Calculated properties

An In atom (bonded to 6 O; 3.63 Å from the defect) at an O vacancy holding one H (charge +1; as H on metal; the missing O was bonded to 3 In and 1 Zn; nearest metals Zn at 1.9 Å, In at 2.1 Å, In at 2.2 Å, In at 2.8 Å and Zn at 3.0 Å) in amorphous InGaZnO_x (In/Ga/Zn molar ratio 5/1/3) was studied in LAK on r2SCAN geometries (remark: such values missed their lab check, which had only other elements; a learned potential made the glass), where its ¹¹⁵In nuclear quadrupole coupling constant (C_Q) equals -210 MHz.

Within DFT-r2SCAN, an In atom (bonded to 5 O at 2.06 to 2.31 Å) in amorphous InGaZnO_x (In/Ga/Zn molar ratio 1/1/4) (defect-free, quenched sample 5) (remark: such values missed their lab check, which had only other elements; a learned potential made the glass) is found to have a ¹¹⁵In nuclear quadrupole coupling constant (C_Q) of -281 MHz and a quadrupolar asymmetry parameter ηQ of 0.40.

Within LAK on r2SCAN geometries, an In atom (bonded to 6 O; 3.03 Å from the defect) at an O vacancy holding one H (charge -1; as H on metal; the missing O was bonded to 1 In and 2 Ga; nearest metals Ga at 1.8 Å, Ga at 2.0 Å, In at 2.4 Å, Ga at 2.8 Å and In at 3.1 Å) in amorphous In-Ga oxide (In:Ga = 2:1) (remark: such values missed their lab check, which had only other elements; a learned potential made the glass; it may ionize in a larger cell; metals trap two of the electrons, and in HSE06 such forms are almost never as stable as charge +1) is found to have a ¹¹⁵In nuclear quadrupole coupling constant (C_Q) of -151 MHz.

An In atom (bonded to 6 O; to 5 O without the defect; 2.54 Å from the defect) at two interstitial H from a split H2 (charge 0; as one H on metal and a hydroxyl; the metals nearest to either H are Zn at 1.6 Å, Zn at 2.4 Å, In at 2.5 Å, Zn at 2.6 Å and In at 2.7 Å) in amorphous oxide of In and Zn in the atomic ratio 2:1 was studied in LAK on r2SCAN geometries (remark: such values missed their lab check, which had only other elements; a learned potential made the glass; the sign means little, as η is near 1), where its ¹¹⁵In nuclear quadrupole coupling constant (C_Q) equals 109 MHz.

An In atom (bonded to 5 O at 2.08 to 2.26 Å) in amorphous oxide of In and Ga in the atomic ratio 1:5 (defect-free, quenched sample 3) was studied in DFT-r2SCAN (remark: such values missed their lab check, which had only other elements; a learned potential made the glass), where its ¹¹⁵In nuclear quadrupole coupling constant (C_Q) equals -239 MHz and its quadrupolar asymmetry parameter ηQ equals 0.53.

Within DFT-r2SCAN, an In atom (bonded to 5 O and 1 H; to 5 O without the defect; 2.12 Å from the defect) at an O vacancy holding two H (charge 0; as two H on metals; the missing O was bonded to 3 Ga; nearest metals Ga at 1.6 Å, Ga at 2.1 Å, Ga at 2.4 Å, In at 3.3 Å and Ga at 3.4 Å) in amorphous In-Ga oxide (In:Ga = 1:1) (remark: such values missed their lab check, which had only other elements; a learned potential made the glass; includes a lasting rearrangement of the glass) is found to have a ¹¹⁵In nuclear quadrupole coupling constant (C_Q) of -329 MHz and a quadrupolar asymmetry parameter ηQ of 0.23.

An In atom (bonded to 5 O at 2.12 to 2.22 Å) in amorphous InGaZnO_x (In/Ga/Zn molar ratio 3/1/1) (defect-free, quenched sample 5) was studied in DFT-r2SCAN (remark: such values missed their lab check, which had only other elements; a learned potential made the glass), where its ¹¹⁵In nuclear quadrupole coupling constant (C_Q) equals -197 MHz and its quadrupolar asymmetry parameter ηQ equals 0.57.

Within HSE06 on r2SCAN geometries, an In atom (bonded to 5 O; 2.59 Å from the defect) at interstitial H (charge -1; as a hydroxyl; nearest metals Zn at 2.5 Å, Zn at 2.5 Å, In at 2.6 Å, In at 2.9 Å and In at 3.1 Å) in amorphous In-Zn oxide (In:Zn = 1:1) (remark: such values missed their lab check, which had only other elements; a learned potential made the glass; it may ionize in a larger cell; metals trap two of the electrons, and in HSE06 such forms are almost never as stable as charge +1; includes a lasting rearrangement of the glass) is found to have a ¹¹⁵In nuclear quadrupole coupling constant (C_Q) of -230 MHz.